compound  system  theory  remark  ground-state Bader charge of C [e]  Q_Bader of C (final state, incl. core-hole charge) [e]  increase in the adsorbate's Bader electron population with the core hole (an overestimate of the charge transfer)  CLS_max − CLS_min for C 1s over like atoms (initial state) [eV]
α-cristobalite SiO₂(101) surface with 4.9 single silanol groups per nm²  C atom (in a molecule with no bond to the surface; bonded to 3 H and N; one of 4 alike) of intact adsorbed Hf(NEtMe)4, coverage 0.61 per nm²  r2SCAN on r2SCAN+rVV10 geometries  at best metastable, as a reacted form is lower  0.33  -0.74  0.05  0.37